Computed values

[r²SCAN+rVV10] hexagonal KSnSb (P6_3mc), (10-10) slab: surface energy per unit area = 0.5 J/m²
[r²SCAN+rVV10] orthorhombic Tl2LaBr5 (Pnma), (211) slab: surface energy per unit area = 0.3 J/m²
[r²SCAN] orthorhombic Fe2CoNi (Pmmm), (104) slab: surface energy per unit area = 2.2 J/m²
[r²SCAN] rhombohedral Li4Ga2Al (R-3m), (11-20) slab: surface energy per unit area = 0.7 J/m²
[GGA-PBEsol] tetragonal Re2IrAl2 (I4/mmm), (001) slab: surface energy per unit area = 3.0 J/m²
[r²SCAN+rVV10] cubic BAs, (311) slab (remark: may be polar): surface energy per unit area = 2.1 J/m²
[r²SCAN] orthorhombic YCo4Ga (Cmmm), (110) slab: surface energy per unit area = 1.9 J/m²
[r²SCAN] orthorhombic Si5C2N4 (Cmc2_1), (100) slab: surface energy per unit area = 2.9 J/m²
[r²SCAN+U] trigonal LiCr(TeO3)2 (P3), (01-11) slab: surface energy per unit area = 0.8 J/m²
[r²SCAN+rVV10] monoclinic Cs3AlSb2 (P2_1/c), (001) slab: surface energy per unit area = 0.3 J/m²
[r²SCAN+D4] rhombohedral ordered Hf0.5Zr0.5 (R-3m), (01-15) slab: surface energy per unit area = 1.8 J/m²
[r²SCAN] CaAu5 (F-43m), (311) surface: surface energy per unit area = 0.9 J/m²
[r²SCAN+rVV10] LiAlGe6 (P-1), (110) surface: surface energy per unit area = 1.1 J/m²
[r²SCAN] orthorhombic VSi2 (Fddd), (311) slab: surface energy per unit area = 2.0 J/m²
[r²SCAN+D4] tetragonal Si3C2S2 (P-4m2), (001) slab: surface energy per unit area = 0.1 J/m²
[r²SCAN] wurtzite GaAs (P63mc), (21-30) surface: surface energy per unit area = 0.6 J/m²; vs measured: GaAs (zinc-blende, F-43m): surface energy 0.86 J/m² ((110) face)
[r²SCAN] tetragonal ScTiAu4 (P4/mmm), (210) slab: surface energy per unit area = 1.6 J/m²
[r²SCAN] Ba2SrC6F5 (P3m1), (0001) surface: surface energy per unit area = 0.4 J/m²
[r²SCAN] TiSi3C4 (P3m1), (10-16) surface (remark: may be polar): surface energy per unit area = 2.7 J/m²
[r²SCAN+rVV10] orthorhombic Cs2(NO3)Br (Pnma), (210) slab (remark: perhaps lowered by a distortion): surface energy per unit area = 0.3 J/m²
[GGA-PBEsol] rhombohedral SrNi2As (R-3m), (11-26) slab, spin-restricted: surface energy per unit area = 1.1 J/m²
[r²SCAN] orthorhombic Ti2GeO6 (Pnnm), (110) slab: surface energy per unit area = 1.1 J/m²
[r²SCAN] hexagonal Tb2Fe12As7 (P-6), (11-20) slab: surface energy per unit area = 1.2 J/m²
[r²SCAN] TcAlGe (I4mm), (105) surface (remark: may be polar): surface energy per unit area = 2.1 J/m²